[HSE06] hexagonal La2O3, nitrogen incorporated on the oxygen sublattice adjacent to fluorine incorporated on the oxygen sublattice, charge -1, spin 1/2, on the O site with 6 La at a mean 2.73 Å and the O site with 4 La at a mean 2.39 Å, about Cs symmetry, nucleus: La with 7 O at 2.36 to 2.90 Å, with the most spin, mean of 2 alike (remark: hardly checked against measurements for such a metal; this charge is never the stable one; the defect's images may have set the spin's place; the orbital term is left out, and may be large; the isotropic part lacks core polarization): isotropic ¹³⁹La hyperfine coupling a = 1.66 MHz, axial ¹³⁹La hyperfine coupling b (A∥ = a + 2b) = 5.98 MHz